First-principles data

* La₂MgY [C2/m, monoclinic], (100) slab, 13.1 Å slab: HISS computed band gap 0.00 eV
* YNiIn [P-62m]: WC N(E) within ~0.4 eV of E_F 0.716 states/eV per atom
* Pb₄S₄SnTe [R3m, rhombohedral], (11-20) slab, 4.2 Å slab: DFT (LDA) electron affinity 3.38 eV
* In₈S₇Se [Pm, monoclinic], arsenic substitutional on sulfur (AsS) (site 4 of 7), site fraction 1/14: hybrid DFT (HSE06) computed maximum bandgap in the neighbourhood of the Fermi energy 1.098 eV, computed E_gap (HOMO-LUMO) 0.000 eV
* Al₃CoNi₃ [Imm2, orthorhombic]: DFT (r2SCAN) N(E) within ~0.2 eV of E_F 0.604 states/eV per atom, spin polarisation near the Fermi level -24.66 %, largest atomic spin magnetic moment 1.626 μ_B
* Zn2InAl2 [I4/mmm], (100) surface, 5.9 Å film: BEEF-vdW specific surface energy 0.76 J/m²
* Pd₂Pt₇ [P-31m, trigonal], (0001) slab, 13.5 Å slab: MS-PBEl N(E) within ~0.2 eV of E_F 2.034 states/eV per atom
* CuNiRu [P3m1, trigonal], neutral nickel-on-copper antisite defect (NiCu), 27-atom simulation cell: DFT (r2SCAN) N(E) within ~0.4 eV of E_F 1.181 states/eV per atom
* Sn4SbAs2 [I-42m]: DFT-PBEsol formation enthalpy 0.01 eV atom⁻¹
* ZrSn2SSe5 [Cm], sheet, 2 layers: DFT (r2SCAN) VBM depth below vacuum 6.22 eV
* Pt₂S₅Se₃Sn₂ [P3m1, trigonal], gallium substitutional on platinum (GaPt) (next to 6 S), site fraction 1/6: HSE06+D3(BJ) (remark: doubtful: it includes the strain energy of another functional's geometry) substitutional energy -0.17 eV
* S₃Se₃TiZr₂, tin substitutional on zirconium (SnZr) (next to 3 S and 3 Se) in a sheet, site fraction 1/6: DFT (r2SCAN) substitutional energy 4.12 eV
* Al₅Ga₂Sb₇ [R3m, rhombohedral], neutral vacant antimony site (VSb) (site 7 of 7), 42-atom simulation cell: r²SCAN+D3(BJ) computed E_gap (HOMO-LUMO) 0.000 eV
* Ti3Sn [I4/mmm], Mg substituting for Ti (site 1 of 2), 1 in 27: DFT-PBEsol substitutional energy 0.26 eV
* AuFe₂Rh [I4/mmm, tetragonal], (100) slab, 3.8 Å slab: DFT (r2SCAN) (remark: doubtful: this method may have relaxed the cell to another structure than the given one) N(E) within ~0.2 eV of E_F 0.613 states/eV per atom, spin polarisation near the Fermi level -53.29 %, largest atomic spin magnetic moment 3.404 μ_B
* Cd₃K₃Na₃PbS₁₂Sn₂ [C2, monoclinic]: DFT (r2SCAN) volume per atom 27.0 Å³ per atom
* Ga₂RhSr₆ [P-62m, hexagonal]: DFT-PBEsol computed band gap 0.00 eV
* B2 cobalt aluminide, manganese substitutional on aluminum (MnAl), site fraction 1/16: PBEsol+SOC N(E) within ~0.4 eV of E_F 0.498 states/eV per atom, total spin moment m_s of the cell 4.946 μ_B, largest atomic spin magnetic moment 3.096 μ_B, largest orbital moment magnitude on any atom 0.017 μ_B
* WMo11 [Immm]: HISS N(E) within ~0.4 eV of E_F 0.392 states/eV per atom
* CNNb₂ [Cmc2₁, orthorhombic], boron substitutional on nitrogen (BN), site fraction 1/8: HSE03 N(E) within ~0.4 eV of E_F 0.501 states/eV per atom
* C₆Ta₂V₃W [C2/m, monoclinic], neutral vacant vanadium site (Va_V) (site 1 of 2), 24 atoms per supercell, pure elements as reference: rev-vdW-DF2 (remark: doubtful: it includes the strain energy of another functional's geometry) E_form 4.38 eV
* Sc2NbSi2 [P4/mbm], W substituting for Sc, 1 in 12: PET-OMat-S (machine-learned potential) substitutional energy 0.76 eV
* MnRhTe [F-43m, cubic], (110) slab, 6.4 Å slab: DFT-PBEsol average nearest-neighbor distance 2.557 Å, extent of the slab's atomic coordinates along the surface normal 4.603 Å, minimum nearest-neighbour distance 2.467 Å
* CuGaMg₄ [C2/c, monoclinic]: LDA (VWN) N(E) within ~0.4 eV of E_F 0.395 states/eV per atom